Computed values

Zn2CdMgS4 (Cm), (010) surface plane, 3.9 Å thin film / r²SCAN / CBM depth below vacuum 3.13 eV
PbSO3 (lead sulfite) (Pnma), (001) surface plane, 6.8 Å thin film / LDA / CBM depth below vacuum 3.10 eV